orthorhombic Pd8Ga2Ge (Immm)
functional: r2SCAN-L
remark: doubtful: it includes the strain energy of another functional's geometry
formation energy: -0.43 eV atom⁻¹

tetragonal dizirconium silicide (I4/mcm), substitutional lanthanum impurity at the zirconium site (La_Zr), substituted fraction x = 1/16
functional: vdW-DF3-opt2
N(E) within ~0.4 eV of EF: 0.696 states/eV per atom

rhombohedral gadolinium nickelate (R-3c), substitutional nitrogen impurity at the oxygen site (N_O), N doping level: 8.33%
functional: DFT (PBEsol)
lattice parameter a: 5.384 Å
cell parameter along the c axis: 12.42 Å
⟨d⟩ from the doped site to its 2 NNs: 1.819 Å
change in average atomic volume: 0.001 %

NbW2Mo3 (Cmmm), (010) surface, 14.2 Å film
functional: HISS
electron work function: 3.70 eV

triclinic Ag6Ga4Al2Se9S3 (P1)
functional: r2SCAN meta-GGA
volume per atom: 23.8 Å³/atom

monoclinic vanadium tetraphosphide (C2/m)
functional: r2SCAN meta-GGA
N(E) within ~0.2 eV of EF: 0.382 states/eV per atom

rhombohedral Ti3Ni4 (R-3), substitutional beryllium impurity at the nickel site (Be_Ni) (14-fold site), substituted fraction x = 1/16
functional: SevenNet-0 (machine-learned potential)
substitution energy E_sub: 0.32 eV

Ag2SiSTe2 (Cmc21)
functional: r2SCAN+D3(BJ)
electron effective mass: 0.18 m0

alpha-germanium monotelluride (R3m), substitutional tin impurity at the germanium site (Sn_Ge), substituted fraction x = 1/27
functional: r2SCAN meta-GGA
remark: doubtful: the k-mesh, or the interpolation on it, may be too coarse
cell parameter along the c axis: 11.22 Å
⟨d⟩ from the doped site to its 6 NNs: 3.154 Å

SrIrIn2Ga2 (Pmma), neutral Ir vacancy, 24-atom cell
functional: r2SCAN meta-GGA
N(E) within ~0.4 eV of EF: 0.284 states/eV per atom

La2AgSn2, thin film exposing the (100) face, thickness ≈ 8 Å, indices referred to the ordered cell, Y substituted for the outermost La
functional: HSE06 hybrid DFT
calculated band gap Eg: 0.00 eV

bct elemental tin (I4/mmm), (101) surface, 12.8 Å thick film
functional: MVS
remark: doubtful
electron work function: 4.24 eV
experiment: Sn (β (white), I41/amd): work function = 4.42 eV (photoelectric)

cubic Fr2KAlCl6 (Fm-3m)
functional: HSE06 hybrid DFT
calculated maximum bandgap in the neighbourhood of the Fermi energy: 5.985 eV
calculated electronic gap between occupied and empty levels: 5.985 eV

tetragonal TiNb2 (I4/mmm), substitutional zirconium impurity at the titanium site (Zr_Ti), substituted fraction x = 1/9
functional: r2SCAN meta-GGA
substitution energy E_sub: 0.10 eV

cubic neptunium monosulfide (Fm-3m), (001) surface, 8.1 Å thick film
functional: HSE06 hybrid DFT
remark: doubtful: it includes the strain energy of another functional's geometry
surface formation energy: 0.07 J m⁻²

Sr5CaZn4 (P4/mmm), (110) surface, 8.2 Å film
functional: DFT (PBEsol)
electron work function: 2.76 eV